Calculated properties

- W$_{3}$CrB$_{4}$ in No. 44, +0.75% strain applied along the [100] axis: r²SCAN longest center-to-vertex distance in the W coordination polyhedron 2.518 angstrom, mean ε$_{trans}$ -0.201 %
- Ta6NbWC4N4 in Fmm2, +1% uniaxial strain along [010]: r²SCAN longest center-to-vertex distance in the W coordination polyhedron 2.238 angstrom, mean ε$_{trans}$ -0.227 %
- monoclinic WO3 in P21/c, +0.5% biaxial strain in the (010) plane: PBEsol longest center-to-vertex distance in the W coordination polyhedron 2.095 angstrom, out-of-plane strain normal to (010) -0.140 %